rock-salt lead monoselenide(001) slab (Fm-3m, cubic), 9.4 Å thick film
functional: rSCAN
E_surf: 0.28 J/m^2

GeSiO4(010) slab (Pmn2_1, orthorhombic), 8.7 Å thick film
functional: DFT-PBEsol
E_surf: 0.92 J/m^2

zinc-blende GaN (F-43m), (110) surface, 6.4 Å film
functional: DFT-PBE
E_surf: 1.68 J/m^2

wolframite-type scandium orthotantalate(001) slab, 10.1 Å thick film
functional: WC
remark: doubtful: it includes the strain energy of another functional's geometry
E_surf: 1.44 J/m^2

LiGaS2 (I-42d), (110) surface, 6.0 Å film
functional: optB88-vdW
remark: doubtful: it includes the strain energy of another functional's geometry
E_surf: 0.68 J/m^2

Cu2ThSi2(100) slab (P4/nmm, tetragonal), 6.1 Å thick film
functional: r2SCAN+SOC
remark: doubtful: it includes the strain energy of another functional's geometry
E_surf: 1.56 J/m^2

vanadium(IV) sulfide(100) slab (P4_2/mnm, tetragonal), 17.0 Å thick film
functional: SevenNet-l3i5 (machine-learned potential)
E_surf: -0.04 J/m^2

AlNaSi(100) slab (P4/nmm, tetragonal), 8.2 Å thick film
functional: DFT-r2SCAN
remark: doubtful: it includes the strain energy of another functional's geometry
E_surf: 0.70 J/m^2

Pb2SSe (C2/m), (010) surface, 10.5 Å film
functional: DFT-PBEsol
remark: doubtful: it includes the strain energy of another functional's geometry
E_surf: 0.59 J/m^2

Ti2O3 (R-3c), (0001) surface, 4.6 Å film
functional: PET-OMat-S (machine-learned potential)
E_surf: 1.09 J/m^2

AgAu2(0001) slab (P-3m1, trigonal), 21.1 Å thick film
functional: r2SCAN+rVV10
remark: doubtful: it includes the strain energy of another functional's geometry
E_surf: 1.03 J/m^2

hafnium(IV) oxide(100) slab (P4_2/nmc, tetragonal), 12.4 Å thick film
functional: SevenNet-l3i5+D3(BJ) (machine-learned potential)
E_surf: 1.67 J/m^2